sodium hafnium nitride (NaHf3N4) in P6_3/mmc / r²SCAN / crystal density: 10.34 g/cm3 / formation energy with respect to competing phases: 33 meV per atom / crystal binding energy relative to isolated atoms: 6.65 eV per atom / DOS(E_F): 0.15 per eV per atom
Sc6TcPd5 intermetallic in Cmmm / PBEsol / crystal density: 7.26 g/cm3 / formation energy with respect to competing phases: -6 meV per atom / DOS(E_F): 0.60 per eV per atom
zirconium niobium germanide (Zr3Nb2Ge3) in P6_3/mcm / r²SCAN+rVV10 / crystal density: 7.62 g/cm3 / formation energy with respect to competing phases: 18 meV per atom / crystal binding energy relative to isolated atoms: 6.29 eV per atom / DOS(E_F): 0.56 per eV per atom
lanthanum indium telluride (La4InTe3) in I4/mmm / r²SCAN+rVV10 / crystal density: 6.38 g/cm3 / formation energy with respect to competing phases: -11 meV per atom / crystal binding energy relative to isolated atoms: 4.92 eV per atom / DOS(E_F): 0.36 per eV per atom
Er2Pd3Al9 intermetallic in Cmcm / r²SCAN / crystal density: 6.35 g/cm3 / formation energy with respect to competing phases: 15 meV per atom / DOS(E_F): 0.49 per eV per atom
Mg3Au6In intermetallic in P2_1/m / r²SCAN / crystal density: 12.67 g/cm3 / formation energy with respect to competing phases: 25 meV per atom / crystal binding energy relative to isolated atoms: 3.25 eV per atom / DOS(E_F): 0.25 per eV per atom
Mg2Ge3O8 in C2/m / r²SCAN / crystal density: 4.87 g/cm3 / formation energy with respect to competing phases: 32 meV per atom / crystal binding energy relative to isolated atoms: 5.07 eV per atom
Ta5Ge3 in I4/mcm / PBEsol / crystal density: 14.36 g/cm3 / formation energy with respect to competing phases: 13 meV per atom / DOS(E_F): 0.47 per eV per atom
Ga in Cmce / r²SCAN / crystal density: 6.03 g/cm3 / crystal binding energy relative to isolated atoms: 2.84 eV per atom / DOS(E_F): 0.162 per eV per atom [experimental value: density 5.93 g/cm³ (293 K), cohesive energy 2.82 eV per atom (sublimation energy)]
MnFeGa in P63/mmc / r²SCAN / crystal density: 7.50 g/cm3 / formation energy with respect to competing phases: 72 meV per atom / crystal binding energy relative to isolated atoms: 3.68 eV per atom / DOS(E_F): 0.22 per eV per atom
hafnium titanium nitride (HfTiN2) in P4/mmm / r²SCAN / crystal density: 9.90 g/cm3 / formation energy with respect to competing phases: 46 meV per atom / crystal binding energy relative to isolated atoms: 7.04 eV per atom / DOS(E_F): 0.40 per eV per atom
Er2SbSe in Pmmn / r²SCAN / crystal density: 8.58 g/cm3 / formation energy with respect to competing phases: 12 meV per atom / DOS(E_F): 0.31 per eV per atom
barium magnesium silicide (Ba2Mg3Si4) in C2/m / r²SCAN / crystal density: 3.41 g/cm3 / formation energy with respect to competing phases: 66 meV per atom / crystal binding energy relative to isolated atoms: 3.45 eV per atom / DOS(E_F): 0.24 per eV per atom
Ga3AsTeSe2 in Cm / r²SCAN+rVV10 / crystal density: 5.35 g/cm3 / formation energy with respect to competing phases: 39 meV per atom / crystal binding energy relative to isolated atoms: 3.38 eV per atom / DOS(E_F): 0.04 per eV per atom
titanium indium oxide (Ti5In2O2) in Imma / r²SCAN / crystal density: 5.82 g/cm3 / formation energy with respect to competing phases: 90 meV per atom / crystal binding energy relative to isolated atoms: 5.09 eV per atom / DOS(E_F): 0.46 per eV per atom
Lu8CuGe3O20 in P1 / r²SCAN / crystal density: 7.82 g/cm3 / formation energy with respect to competing phases: 82 meV per atom / crystal binding energy relative to isolated atoms: 6.29 eV per atom
Sr2Ga2O5 in Pbca / r²SCAN / crystal density: 5.08 g/cm3 / formation energy with respect to competing phases: -1 meV per atom / crystal binding energy relative to isolated atoms: 5.20 eV per atom
Y2Cu2Zn intermetallic in Immm / r²SCAN / crystal density: 6.29 g/cm3 / formation energy with respect to competing phases: 23 meV per atom / crystal binding energy relative to isolated atoms: 3.78 eV per atom / DOS(E_F): 0.65 per eV per atom
gold tin phosphide (AuSn2P) in R-3m / r²SCAN / crystal density: 8.72 g/cm3 / formation energy with respect to competing phases: 35 meV per atom / crystal binding energy relative to isolated atoms: 3.39 eV per atom / DOS(E_F): 0.30 per eV per atom
Pm16CrSe7O48 in P-1 / r²SCAN / crystal density: 6.56 g/cm3 / formation energy with respect to competing phases: 70 meV per atom
CsCd(NO3)Cl2 in P63/mmc / r²SCAN+rVV10 / crystal density: 3.36 g/cm3 / formation energy with respect to competing phases: 33 meV per atom / crystal binding energy relative to isolated atoms: 3.48 eV per atom
Lu2Ni2Al intermetallic in Immm / r²SCAN+rVV10 / crystal density: 9.50 g/cm3 / formation energy with respect to competing phases: -22 meV per atom / crystal binding energy relative to isolated atoms: 5.13 eV per atom / DOS(E_F): 0.52 per eV per atom
NiTeO3 in Pnma / r²SCAN+U / crystal density: 6.63 g/cm3
lithium manganese fluoride (Li2Mn5F12) in C2/m / r²SCAN+U / crystal density: 3.98 g/cm3 / formation energy with respect to competing phases: 30 meV per atom